Calculated properties

At the r2SCAN level, an O atom (bonded to 2 In and 1 Ga; 3.35 Å from the defect) at an O vacancy holding one H (charge +1; as H on metal; the missing O was bonded to 4 In; nearest metals In at 2.2 Å, In at 2.2 Å, In at 2.4 Å, In at 2.6 Å and In at 3.6 Å) in amorphous In-Ga mixed oxide with a molar In-to-Ga ratio of 2:1 (remark: not checked against measurements; a learned potential made the glass; without the cell's charged background, about 0.2 eV higher per unit of positive charge; with the core hole its sign may differ) shows an O 1s binding energy shift in the initial-state approximation, relative to the O mean in the pristine film of -0.06 eV and an O 1s binding energy shift in the initial-state approximation, relative to the same atom without the defect of 0.20 eV.
According to BEEF-vdW on rescaled rev-vdW-DF2 geometries, interstitial fluorine in the subsurface region of stepped Ir(211) (4 F adatoms per cell (5.5 nm⁻²), the most weakly bound one moved to its preferred subsurface site no deeper than 2.15 Å while the rest remain adsorbed) (remark: the same calculation in rev-vdW-DF2 missed its lab check on pure metals; a host atom moved far off its site; metastable, as a structure with a displaced host atom lies lower) has an energy referenced to fluorine adsorbed on the surface of 4.66 eV.
At the DD-r²SCAN level, a nitrogen-for-oxygen substitution in anatase TiO2 (spin magnetic moments of 1 and 2 μB in charge states +4 and +3, respectively, metastable in charge state +4) (remark: it has rearranged away from the named sites; one charge is never the lowest (negative U); one vibration describes it poorly; the host also self-traps holes; such barriers missed their lab check, and real ones can be far lower) shows an E_b,p (classical, CC diagram, q = +3 before capture) of 0.00 eV.
According to HSE06, an iron-for-yttrium substitution in cubic Y2O3 [Ia-3, cubic] (charge +1, spin 2, on the Y site with 6 O at a mean 2.28 Å, about Ci symmetry) has a summed spin population Σρ(Fe) of 3.76 electrons, a summed spin population Σρ(O) of 0.21 electrons and a summed spin population Σρ(Y) of 0.02 electrons.
At the r²SCAN+rVV10 level, polar o-Hf0.5Zr0.5O2 with 6.25% of the cations replaced by Mg and 3.12% of the O sites left vacant as compensation ((111) film, 0% biaxial strain, Hf15Zr15Mg2O62 SQS cell, homogeneous polarization switching via the tetragonal phase) (remark: the tetragonal structure is distorted) shows a mean anion displacement between the two polarization states, relative to the cations of 0.496 Å and a path-averaged effective charge of an anion of -1.98 e.
At the PBEsol + Kubo-Greenwood level, structurally amorphous Ru35W65 (simulated melt quench, clamped nuclei) (remark: the same calculation in r2SCAN missed its lab check on glasses; one sample is partly crystalline; a learned potential made the glass) shows an electrical resistivity in the T → 0 limit of 119 μΩ-cm.
According to r²SCAN+rVV10, tetragonal (P4mm) PbZr0.5Ti0.5O3(001) sandwiched between short-circuited Ir(001) electrodes (16 cation planes thick, ending in (Zr,Ti)O2 below and PbO above, ordered alloy, fcc Ir strained to fit the film, abrupt single-domain model, polarized toward the top interface, planes counted from the interface that the polarization points away from) (remark: not checked against measurements) has a cation–anion polar displacement along the film normal in cation plane 7 of 0.37 Å, a cation–anion polar displacement along the film normal in cation plane 8 of 0.50 Å, a cation–anion polar displacement along the film normal in cation plane 9 of 0.37 Å, a cation–anion polar displacement along the film normal in cation plane 10 of 0.49 Å, a cation–anion polar displacement along the film normal in cation plane 11 of 0.37 Å and a cation–anion polar displacement along the film normal in cation plane 12 of 0.49 Å.
At the r²SCAN on r²SCAN+rVV10 geometries level, a freestanding ZrO2 membrane with (011) faces and 12 cation layers, derived from the polar oIII polymorph (Pca2_1) (bulk polarization along c, pristine surfaces) (remark: not checked against measurements) shows a bulk energy of the parent phase with respect to monoclinic P21/c bulk of 50.0 meV per cation.
At the rev-vdW-DF2 level, Si3H8 adsorbed on Ni-terminated δ-Ni2Si(100) (axes b < a < c) precovered with 13.4 Si per nm² (1.05 nm² cell) shows a net Bader charge of the adsorbate of -0.05 e, a ΔΦ_ads of -0.13 eV and a maximum harmonic vibrational wavenumber of the adsorbate of 2158 cm^-1.
At the PBEsol on r²SCAN geometries level, a hafnium-for-tantalum substitution in Ta4N3 [I4/mmm, tetragonal] (rocksalt superstructure with ordered vacancies, minimum over the inequivalent sites) (remark: not checked against measurements) shows a dissolution energy of Hf with elemental bulk Hf and Ta as reference states of -1.16 eV.
According to HSE06, V_O+F near the SiO2-on-Si(001) interface (model 3) (at a depth of 1.8 Å in amorphous SiO2 from interface 1) (remark: one site in one model) has a total spin moment in charge state +1 of 0.00 Bohr magnetons, a shortest bond length of the F atom, to Si, charge state +1 of 1.682 Å and an IAO partial charge on F (charge state +1) of -0.48 e.
According to HSE06 on r²SCAN geometries, an O atom (bonded to 1 In and 2 Ga; 3.69 Å from the defect) at an O vacancy with one H 4.8 Å away (charge -1; as H on metal; the missing O was bonded to 1 In and 2 Zn; the metals nearest to the vacant site are In at 1.4 Å, Zn at 2.0 Å, Zn at 2.5 Å, Zn at 3.1 Å and Zn at 3.3 Å) in amorphous multicomponent oxide with In, Ga and Zn cations in a mole ratio of 1:1:2 (remark: such values missed their lab check; a learned potential made the glass; metals trap two of the electrons, and in HSE06 such forms are almost never as stable as charge +1) has a ¹⁷O NMR quadrupolar coupling parameter C_Q of 5.06 MHz.
At the PBEsol on HSE06 geometries level, a pair made of an aluminum vacancy defect and an yttrium-for-aluminum substitution in AlN (charge -2, spin 1/2, about Cs symmetry, nucleus: N with 3 Al at 1.81 to 2.06 Å and 1 Y at 2.17 Å, 2.91 Å from the atom with the most spin) shows an isotropic ¹⁴N hfcc of 5.64 MHz, a ¹⁴N anisotropic hyperfine constant b (A∥ = a + 2b) of 3.47 MHz, a C_Q(¹⁴N) of -1.11 MHz and a net spin within the atom's Voronoi cell of 0.073 electrons.
At the LAK on r²SCAN geometries level, an O atom (bonded to 3 In and 1 Zn; to 2 In and 1 Zn without the defect; 2.72 Å from the defect) at interstitial H (charge -1; as H on metal; nearest metals Zn at 1.6 Å, Zn at 1.7 Å, In at 2.9 Å, In at 3.3 Å and Zn at 3.6 Å) in amorphous In-Zn mixed oxide with a molar In-to-Zn ratio of 2:1 (remark: such values missed their lab check; a learned potential made the glass; usually not the lowest form at this charge; includes a lasting rearrangement of the glass) shows a ¹⁷O NMR quadrupolar coupling parameter C_Q of -3.08 MHz.
According to PBEsol on HSE06 geometries, a pair made of sodium in an interstitial position and a tin-for-silicon substitution in alpha-quartz SiO2 [P3_221, trigonal] (charge 0, spin 1/2, about C1 symmetry, nucleus: Si with 4 O at 1.60 to 1.63 Å, 3.11 Å from the atom with the most spin) (remark: the isotropic part lacks core polarization) has an isotropic part of the ²⁹Si hyperfine tensor of 6.61 MHz and an anisotropic HF interaction constant b for ²⁹Si (defined by A∥ = a + 2b) of -0.57 MHz.
According to HSE06, a chromium-for-tin substitution in rutile SnO2 [P4_2/mnm, tetragonal] (charge +1, spin 1/2, about D2h symmetry, nucleus: Sn with 6 O at 2.05 to 2.15 Å, 3.69 Å from the atom with the most spin, mean of 4 alike) (remark: the ground state is unsure) has a net spin within the atom's Voronoi cell of 0.001 electrons, a spin-up minus spin-down s occupation in the atom's PAW sphere of 0.001 electrons and a p-projected spin magnetization within the atom's PAW sphere of 0.001 electrons.
At the r2SCAN level, an extra Ir atom in amorphous sp²-bonded BN (defect charge -1, E_F at mid-gap, mean over cells (lowest-energy site in each)) (remark: not checked against measurements; the glass is a bond-switching model; the glass settled further in some cells) shows a solution energy referenced to bulk Ir of 2.30 eV and an insertion energy relative to an isolated Ir atom of -4.81 eV.
According to HSE06 on r²SCAN geometries, an extra Ru atom in amorphous Y2O3 (charge +3, Fermi level at mid-gap, mean over cells' lowest sites) (remark: not checked against measurements; a learned potential made the glass; the glass settled further in some cells) has an insertion energy relative to an isolated Ru atom of -3.38 eV.
According to optB88-vdW//rev-vdW-DF2, Mo(CH2CHCH2)4 on H-precovered Mo(110) (11.4 H/nm²) (periodic surface cell of 1.75 square nanometres) (remark: the same calculation in rev-vdW-DF2 missed its lab check on clean surfaces) has an adsorption energy (negative values indicate binding) of -1.29 eV and a change in E_ads with respect to the pristine surface (positive = less strongly bound) of 0.87 eV.
According to optB88-vdW//rev-vdW-DF2, the reaction BHF2* → BHF* + F* on Rh(100) (remark: the same calculation in rev-vdW-DF2 missed its lab check; the path may rise further; only an estimate, as no saddle converged; further bonds break past the saddle; the top lies below the separated reactants or products) has an intrinsic activation energy of the surface step, from the adsorbed reactant of 0.00 eV and an E_TS relative to the gas-phase reactant of -0.14 eV.
At the r2SCAN level, an excess Ga atom in non-crystalline Ru72B28 (largest-void insertion with ionic relaxation, mean of the per-site values) (remark: this method missed its lab check; a learned potential made the glass; other atoms move most in some hops; single hops understate the barrier to diffusion) shows a minimum migration energy for one hop of 1.63 eV.
At the HSE06 ΔSCF on r²SCAN+rVV10 geometries level, a C atom (bonded to 3 H and C; C-C 1.51 Å; one of 3 alike) of intact adsorbed Si(OEt)4 on fluorinated m-HfO2(-111) slab with 18.3 F atoms per nm² of surface (0.76 nm⁻² coverage) (remark: not checked against measurements; the surface is metastable, as it has a lower form; a bond of the surface opens) shows a C 1s CLS referenced to C bonded to 3 H and C in the free Si(OEt)4 molecule of 1.55 eV.
According to LAK on r²SCAN geometries, an O atom (bonded to 1 Ga and 3 Zn; to 1 Ga and 2 Zn without the defect; 3.96 Å from the defect) at interstitial H (charge -1; as a hydroxyl; nearest metals Zn at 2.2 Å, Zn at 2.4 Å, Zn at 2.5 Å, Zn at 2.6 Å and Zn at 2.7 Å) in amorphous Ga-Zn oxide (Ga:Zn = 1:2) (remark: such values missed their lab check; a learned potential made the glass; metals trap two of the electrons, and in HSE06 such forms are almost never as stable as charge +1; includes a lasting rearrangement of the glass) has a ¹⁷O NMR quadrupolar coupling parameter C_Q of -3.00 MHz.
According to r2SCAN, Co_Si at the 30° Shockley partial in Si [Fd-3m, cubic] (Burgers vector 1/6⟨112⟩, line along ⟨110⟩, glide plane (111), core structure: glide set, with its core atoms paired along the line, one defect per 15.4 Å of line) (remark: this method missed its lab check; for the charge and state that HSE06 prefers) has an E_b to the dislocation (E_b > 0 attractive), E_F − E_VBM = 0.14 eV of 0.52 eV and an E_b to the dislocation (E_b > 0 attractive), E_F − E_VBM = 0.73 eV of 0.68 eV.